First-principles data

Ti3C2Ge (P63/mmc); PET-OMAD-S (machine-learned potential); formation energy -0.95 eV per atom